Formula; System; Method; Wiberg bond index of the Ge–Si bond to the leaving group; Partial charge on the central Ge from IAO population analysis [e]; Leaving-silicon IAO charge [e]; WBI of the forming Ge–O bond
third transition state in the aqueous oxidation of the Ge-Si bond of Ge(OH)3-SiH3 (a cluster model of SiGe) by HO2⁻; "3 further explicit waters, etchant at 1 mol/L, multistep oxidation; at this point: Ge-O forms and O-O breaks"; ωB97M-V/SMD//B3LYP-D4; 0.30; 1.00; 0.86; 0.18